Simulation summary

Compound; Case; Theory; Remark; +1/0 trap level above the valence band edge of 4H-SiC [eV]; E_C − ε(+1/0) of 4H-SiC [eV]; E_t − E_v (+1/0), a-SiO2 [eV]; Separation between the amorphous SiO2 conduction-band edge and the +1/0 trap level, E_C − E_t [eV]
a C vacancy near the interface of SiO2 on the polar faces of 4H-SiC; 1.3 Å into the 4H-SiC from interface 1, the Si face, (0001), of 4H-SiC against SiO2, at a site bonded to 4 Si; HSE06 hybrid DFT; "one site in one model; the defect moves or rebonds away from this site; includes a wider rearrangement of the stack; this method missed its lab check"; 1.55; 1.58; 3.72; 3.75